{"compound": "hexagonal Cr4AuGaC2", "space_group": "P-6m2, hexagonal", "system": "neutral C vacancy defect, 32 atoms per supercell", "method": "GAM", "N(E) within ~0.4 eV of EF [states/eV per atom]": 0.882}
{"compound": "monoclinic Hf2Ni2Si3", "space_group": "P2_1/m, monoclinic", "method": "r2SCAN", "N(E) within ~0.4 eV of EF [states/eV per atom]": 0.387}
{"compound": "hexagonal Zr5InPb3", "space_group": "P6_3/mcm, hexagonal", "system": "Sn substituting for In, on 1 of 4 sublattice sites", "method": "HSE06", "N(E) within ~0.4 eV of EF [states/eV per atom]": 0.493}
{"compound": "monoclinic Ti2N2Se", "space_group": "C2/m, monoclinic", "method": "HSE06", "N(E) within ~0.4 eV of EF [states/eV per atom]": 0.074}
{"compound": "trigonal Ca3Pt2In3", "space_group": "P31m, trigonal", "system": "Ir substituting for Pt, on 1 of 6 sublattice sites", "method": "HSE06", "N(E) within ~0.4 eV of EF [states/eV per atom]": 0.438}
{"compound": "tetragonal TiCu2Sb", "space_group": "P4/mmm, tetragonal", "system": "As substituting for Sb, on 1 of 8 sublattice sites", "method": "r2SCAN", "N(E) within ~0.4 eV of EF [states/eV per atom]": 0.447}
{"compound": "MnAsSe4", "system": "2D form", "method": "r2SCAN", "N(E) within ~0.4 eV of EF [states/eV per atom]": 0.284, "spin polarization near EF [%]": 5.55, "maximum site-projected spin moment [μ_B]": 3.127}
{"compound": "low-temperature orthorhombic lanthanum cuprate", "system": "Nb substituting for Cu, on 1 of 4 sublattice sites", "method": "PBEsol", "N(E) within ~0.4 eV of EF [states/eV per atom]": 0.023}
{"compound": "trigonal Zr3TiSb2As2", "space_group": "P3m1, trigonal", "system": "Ta substituting for Zr (site 2 of 3), on 1 of 12 sublattice sites", "method": "HSE06", "N(E) within ~0.4 eV of EF [states/eV per atom]": 0.262}
{"compound": "cubic CuRh2O4", "space_group": "Fd-3m, cubic", "system": "P substituting for O, on 1 of 16 sublattice sites", "method": "r2SCAN", "N(E) within ~0.4 eV of EF [states/eV per atom]": 0.649, "spin polarization near EF [%]": -27.20, "total magnetization of the cell [μ_B]": 2.87, "maximum site-projected spin moment [μ_B]": 0.346}
{"compound": "Ga3B15P17O", "space_group": "P31m", "method": "BEEF-vdW", "N(E) within ~0.4 eV of EF [states/eV per atom]": 0.069}
{"compound": "VWRhPt", "space_group": "Pmmm", "method": "rVV10", "N(E) within ~0.4 eV of EF [states/eV per atom]": 0.659}
{"compound": "1T-vanadium disulfide", "system": "Ga substituting for vanadium, on 1 of 9 sublattice sites", "method": "rVV10", "N(E) within ~0.4 eV of EF [states/eV per atom]": 0.646, "spin polarization near EF [%]": 22.93, "total magnetization of the cell [μ_B]": 5.007, "maximum site-projected spin moment [μ_B]": 0.700}
{"compound": "tetragonal Ta4WRu3", "space_group": "I4/mmm, tetragonal", "system": "neutral Ta vacancy defect, 32 atoms per supercell", "method": "r2SCAN", "N(E) within ~0.4 eV of EF [states/eV per atom]": 0.543}
{"compound": "ZrVTe4", "system": "sheet", "method": "PBEsol", "N(E) within ~0.4 eV of EF [states/eV per atom]": 0.649, "spin polarization near EF [%]": 40.21, "maximum site-projected spin moment [μ_B]": 1.394}
{"compound": "rhombohedral Pd3AuSb8", "space_group": "R-3, rhombohedral", "system": "Bi substituting for Sb (next to 1 Au, 2 Pd and 1 Sb), on 1 of 16 sublattice sites", "method": "r2SCAN", "N(E) within ~0.4 eV of EF [states/eV per atom]": 0.340}
{"compound": "Fe3Co5", "space_group": "I4/mmm", "method": "AM05", "N(E) within ~0.4 eV of EF [states/eV per atom]": 1.296, "spin polarization near EF [%]": -31.74, "maximum site-projected spin moment [μ_B]": 2.499}
{"compound": "orthorhombic BaMg6Ag2Au2", "space_group": "Amm2, orthorhombic", "method": "LDA", "N(E) within ~0.4 eV of EF [states/eV per atom]": 0.505}
{"compound": "tetragonal Cu8Ge", "space_group": "I4/mmm, tetragonal", "system": "Co substituting for Cu (next to 10 Cu and 2 Ge), on 1 of 24 sublattice sites", "method": "PBEsol", "N(E) within ~0.4 eV of EF [states/eV per atom]": 0.372, "spin polarization near EF [%]": -6.36}
{"compound": "monoclinic ZrCu4Al8", "space_group": "C2/m, monoclinic", "system": "Zn substituting for Al (12-fold site), on 1 of 16 sublattice sites", "method": "HSE06", "N(E) within ~0.4 eV of EF [states/eV per atom]": 0.254}
{"compound": "trigonal Mg6La2Si3", "space_group": "P31m, trigonal", "system": "Hf substituting for La, on 1 of 12 sublattice sites", "method": "AM05", "N(E) within ~0.4 eV of EF [states/eV per atom]": 0.257}
{"compound": "tetragonal ZrIn2Al", "space_group": "I4/mmm, tetragonal", "system": "Si substituting for Al, on 1 of 9 sublattice sites", "method": "r2SCAN+SOC", "N(E) within ~0.4 eV of EF [states/eV per atom]": 0.280}
{"compound": "cubic Ir2AuTe4", "space_group": "Fd-3m, cubic", "system": "P substituting for Te, on 1 of 32 sublattice sites", "method": "PBEsol", "N(E) within ~0.4 eV of EF [states/eV per atom]": 0.375}
{"compound": "NiAgCu2In8", "space_group": "C222", "method": "r2SCAN+rVV10", "N(E) within ~0.4 eV of EF [states/eV per atom]": 0.373}